Calculated properties

When Ba2ZrNbO6 (space group Pmma) (2 + 2 superlattice) is calculated with r²SCAN, the near-Fermi-level density of states (DOS, window half-width ≈ 0.4 eV) is 0.162 states/eV per atom.
We ran SCAN on D019 Ti3Sn (space group P63/mmc) and found that its ΔHf is -0.4 eV per atom.